Calculations on InSbGaAl2As5 (Cm) with PET-MAD-S 1.6 (machine-learned potential) yield a formation energy of -0.3 eV per atom.

With LDA, we obtain for a two-dimensional crystal of B2CSe (R3m) (1L) (remark: doubtful) an IP of 4.0 eV.